DFT results

Crystal  Case  Theory  Ga-Si distance at the transition state (a bond that the reaction forms) [Å]  C-H distance at the transition state (a bond that the reaction forms) [Å]  Ga-C distance at the transition state (a bond that the reaction breaks) [Å]  Si-H distance at the transition state (a bond that the reaction breaks) [Å]  Lower bound on the transition state's imaginary frequency [cm-1]
H/Si(001)-(2×1) surface  reaction Ga(CH3)3(g) + H* → Ga(CH3)2* + CH4(g) (exchange with a surface group; the two bonds swap partners) at a surface Si atom, in-plane supercell area of 2.36 nm²  r²SCAN+rVV10  2.69  1.57  2.18  1.86  1146